Computed values

formula & space group & method & μ$_{orb}$ of Sc (spins ∥ a) [μB] & μ$_{orb}$ of Co (spins ∥ a) [μB] & μ$_{orb}$ of Cu (spins ∥ a) [μB] \\
\hline
Sc12Co6Cu & Im-3 & r2SCAN with spin–orbit coupling & -0.003 & 0.030 & -0.006 \\